Computed values

Calculations on a neutral O monovacancy (site 2 of 2) in MgMnSe$_2$O$_8$ (space group I$\bar{4}$m2, No. 119) (supercell of 36 atoms) with DFT (r2SCAN) yield an avg. 1NN radial relaxation around the defect (+ outward, − inward) of -0.130 Å and a maximum atomic displacement in the host lattice of 0.439 Å.
Calculations on a neutral Ni monovacancy (11-fold site) in LaPdNi$_4$ (space group Cmmm, No. 65) (supercell of 36 atoms) with DFT (r2SCAN) yield an avg. 1NN radial relaxation around the defect (+ outward, − inward) of -0.021 Å and a maximum atomic displacement in the host lattice of 0.168 Å.
Calculations on a neutral Hg vacancy (site 1 of 2) in CdHg2Zn3S6 (space group P3m1) (48-atom cell) with DFT (r2SCAN) yield an avg. 1NN radial relaxation around the defect (+ outward, − inward) of -0.222 Å and a maximum atomic displacement in the host lattice of 0.246 Å.
With hybrid DFT (HSE06), we obtain for a neutral Ni monovacancy in Ni$_2$VPO$_7$ (space group Cm, No. 8) (supercell of 33 atoms) an avg. 1NN radial relaxation around the defect (+ outward, − inward) of 0.334 Å and a maximum atomic displacement in the host lattice of 0.771 Å.